Simulation summary

Within PBEsol+SOC, the (110) surface of MoGeSi in I4mm (4.6 Å film) is found to have a DOS within ~0.2 eV of EF of 0.776 states/eV per atom.
A film with its surfaces parallel to the (10-10) planes of ordered W0.5Mo0.5Ge (about 8 Å thick, with Si for the outermost Ge) was studied in LDA, where its DOS within ~0.2 eV of EF equals 0.707 states/eV per atom.
NbMoS4 in Cm, monoclinic was studied in rVV10, where its DOS within ~0.2 eV of EF equals 0.557 states/eV per atom.
Within PBE, monoclinic Cr3Se4 in C2/m, monoclinic is found to have a DOS within ~0.2 eV of EF of 0.322 states/eV per atom, an electron spin polarization in an energy window around EF of 84.67 % and a maximum local spin moment of 3.208 Bohr magnetons. In experiments on Cr3Se4 (C2/m), the ordered moment is 4 μB (for Cr, 4.2 K, Cr I site).
the Ta2CN(1 0 0) surface in Imm2, orthorhombic (7.4 Å film) was studied in PBEsol, where its DOS within ~0.2 eV of EF equals 0.572 states/eV per atom.
Within PBEsol, the B2 NiMn(1 1 0) surface in Pm-3m, cubic (10.1 Å film) is found to have a DOS within ~0.2 eV of EF of 0.648 states/eV per atom, an electron spin polarization in an energy window around EF of -24.57 % and a maximum local spin moment of 3.680 Bohr magnetons.
Within PBEsol, the (001) surface of C54 TiGe2 in Fddd (10.9 Å film) is found to have a DOS within ~0.2 eV of EF of 0.728 states/eV per atom.
Within PBEsol, ZrWN2 in P-6m2, hexagonal is found to have a DOS within ~0.2 eV of EF of 0.394 states/eV per atom and an average band velocity magnitude at EF of 6.130 10⁵ m/s.
The (100) surface of D023 ZrAl3 in I4/mmm (10.0 Å film) was studied in LDA, where its DOS within ~0.2 eV of EF equals 0.423 states/eV per atom.
Within PBEsol, the WTiSi2(1 0 0) surface in Imm2, orthorhombic (7.7 Å film) is found to have a DOS within ~0.2 eV of EF of 0.550 states/eV per atom.
D019 Ni3Sn was studied in PBE (remark: doubtful), where its DOS within ~0.2 eV of EF equals 0.585 states/eV per atom.
the AlCu(10-10) surface in R-3m, rhombohedral (4.8 Å film) was studied in PBEsol, where its DOS within ~0.2 eV of EF equals 0.471 states/eV per atom.
Within PBE, the LaRhSi3(1 0 0) surface in I4mm, tetragonal (10.6 Å film) is found to have a DOS within ~0.2 eV of EF of 0.354 states/eV per atom.
the Hf3Si2(1 0 0) surface in P4/mbm, tetragonal (7.0 Å film) was studied in r²SCAN, where its DOS within ~0.2 eV of EF equals 1.013 states/eV per atom.
A sheet of Cu3Bi2 in P-3m1 (2 layers) was studied in WC (remark: doubtful), where its DOS within ~0.2 eV of EF equals 0.396 states/eV per atom.
Within r²SCAN, the B31 nickel monosilicide(0 0 1) surface (8.4 Å film) is found to have a DOS within ~0.2 eV of EF of 0.508 states/eV per atom.